Computed values

OH-terminated m-HfO$_2$($\bar{1}$11) (terminal OH: 2.3 nm⁻², bridging OH: 2.3 nm⁻²), surface Hf atom (bonded to 6 O and H; 1.9 Å below the adsorbate-free surface's top heavy atom) beside intact adsorbed B2H6, at a coverage of 0.76/nm² by PBEsol ΔSCF on r2SCAN+rVV10 geometries (remark: its lab check passed, but had no case like this; at best metastable, as a reacted form is lower; less sure for a transition metal in a compound) => Hf 4f7/2 BE shift from the substrate signal 0.17 eV